With r²SCAN, we obtain for S2 Sc1 Se3 Si1 Y5 [Cm, no. 8] a formation energy of -1.96 eV per atom.

With r²SCAN, we obtain for the (11-20) surface of BaPtAl2 [R3m] (4.4 Å film) a work function of 3.12 eV.

Calculations on vanadium incorporated on the zirconium sublattice in AlB2-type zirconium diboride (on 1 of 8 sublattice sites) with r²SCAN+SOC yield a density of states within about 0.4 eV of the Fermi level of 0.172 states/eV per atom.

With r²SCAN, we obtain for Al3Ga3PAs2Sb3 [Cm] a hole mass (harmonic mean over directions) of 0.164 m_e and an energy of mixing from Ga6PAs2Sb3 and Al6PAs2Sb3 in the Cm structure of 21.21 meV/atom.